| Compound | Symmetry | System | Method | Remark | net spin magnetic moment per cell [μB] | Highest spin moment of any atom [μB] |
|---|---|---|---|---|---|---|
| 2H-WSe2 | - | neutral tungsten vacancy defect (Vac(W)), 24-atom cell | AM05 | doubtful: the moment doesn't fit the electron count, so bands are partly filled on this k-mesh | 0.751 | 0.079 |
| Hf3Ge3N8 | R3, #146 | neutral nitrogen self-interstitial (N(i)), 28-atom cell | PBEsol | - | 1 | 0.272 |